Calculated properties

| Crystal | Space group | observed | Method | Result |
|---|---|---|---|---|
| cubic Ag3In | Fm-3m, No. 225 | - | r2SCAN | density 9.90 g/cm³; cohesive energy 2.79 eV/atom; states at Fermi level 0.257 per eV per atom |
| cubic Ni2VAl | Fm-3m, No. 225 | - | r2SCAN | density 6.83 g/cm³; energy above competing phases 40 meV/atom; cohesive energy 4.79 eV/atom; states at Fermi level 0.76 per eV per atom |
| tetragonal SrCu6Si2 | P4/mmm, No. 123 | - | r2SCAN | density 6.58 g/cm³; energy above competing phases 42 meV/atom; cohesive energy 4.01 eV/atom; states at Fermi level 0.29 per eV per atom |
| orthorhombic Ca3CuZr4(AsO4)8 | Fmm2, No. 42 | - | B3LYP | density 4.64 g/cm³; energy above competing phases 56 meV/atom |
| monoclinic Y7Al24MoO48 | C2, No. 5 | - | r2SCAN | density 4.16 g/cm³; energy above competing phases 59 meV/atom; cohesive energy 6.58 eV/atom |
| rhombohedral Sr6Ga5N | R-3c, No. 167 | density 4.4 g/cm³ (trigonal, X-ray density) | r2SCAN | density 4.46 g/cm³; energy above competing phases -17 meV/atom; cohesive energy 3.07 eV/atom; states at Fermi level 0.58 per eV per atom |
| orthorhombic MgSbF5 | Cmcm, No. 63 | - | r2SCAN+rVV10 | density 4.41 g/cm³; cohesive energy 4.27 eV/atom |
| monoclinic K6Si2O7 | P2_1/c, No. 14 | - | r2SCAN+rVV10 | density 2.68 g/cm³; energy above competing phases -26 meV/atom; cohesive energy 4.75 eV/atom |
| TiMo4 | R-3m | - | r2SCAN | density 9.19 g/cm³; energy above competing phases -13 meV/atom; cohesive energy 5.58 eV/atom; states at Fermi level 0.46 per eV per atom |
| rhombohedral MgTiN2 | R-3m, No. 166 | - | r2SCAN | density 4.26 g/cm³; energy above competing phases -119 meV/atom; cohesive energy 5.56 eV/atom |
| Mg2CdTeSe2 | Cmc21 | - | r2SCAN+rVV10 | density 4.28 g/cm³; energy above competing phases 57 meV/atom; cohesive energy 3.24 eV/atom |
| Pr3SeS2 | P-3m1 | - | r2SCAN+rVV10 | density 6.22 g/cm³; energy above competing phases 6 meV/atom; states at Fermi level 0.48 per eV per atom |
| monoclinic RbInO | C2/m, No. 12 | - | r2SCAN+rVV10 | density 4.91 g/cm³; energy above competing phases 19 meV/atom; cohesive energy 3.38 eV/atom |
| monoclinic Ca2LaTaO6 | Pc, No. 7 | - | r2SCAN | density 6.04 g/cm³; energy above competing phases -10 meV/atom; cohesive energy 6.74 eV/atom |
| monoclinic Y2Ru2Si | C2/c, No. 15 | - | r2SCAN | density 6.91 g/cm³; energy above competing phases 43 meV/atom; cohesive energy 5.72 eV/atom; states at Fermi level 0.43 per eV per atom |
| Fe64InSi63 | Pm-3m | - | r2SCAN | density 6.94 g/cm³; energy above competing phases 25 meV/atom; cohesive energy 4.90 eV/atom; states at Fermi level 0.07 per eV per atom |
| orthorhombic SmFe2Co2B | Cmm2, No. 35 | - | r2SCAN | density 8.25 g/cm³; energy above competing phases 114 meV/atom; states at Fermi level 0.39 per eV per atom |
| Co8AlB15O32 | P1 | - | r2SCAN+U | density 4.32 g/cm³; energy above competing phases 72 meV/atom |
| orthorhombic SmAsTe | Pnma, No. 62 | - | HSE06+D3 | density 7.90 g/cm³; energy above competing phases -117 meV/atom |
| monoclinic AgBi7Sb24Se48 | Cm, No. 8 | - | r2SCAN+rVV10 | density 6.06 g/cm³; energy above competing phases 30 meV/atom; cohesive energy 3.01 eV/atom; states at Fermi level 0.13 per eV per atom |
| orthorhombic Mg2InPN4 | Pmn2_1, No. 31 | - | r2SCAN | density 4.37 g/cm³; energy above competing phases 8 meV/atom; cohesive energy 4.41 eV/atom |
| Sr7MgTa32O88 | P312 | - | r2SCAN | density 7.80 g/cm³; energy above competing phases 7 meV/atom; cohesive energy 7.26 eV/atom |
| Pd20Sb7 | R-3 | density 11.3 g/cm³ (rhombohedral, X-ray diffraction) | r2SCAN+rVV10 | density 11.21 g/cm³; energy above competing phases -6 meV/atom; cohesive energy 4.47 eV/atom; states at Fermi level 0.34 per eV per atom |
| CsBiF6 | Fm-3m | - | r2SCAN+rVV10 | density 3.13 g/cm³; energy above competing phases 77 meV/atom; cohesive energy 3.46 eV/atom |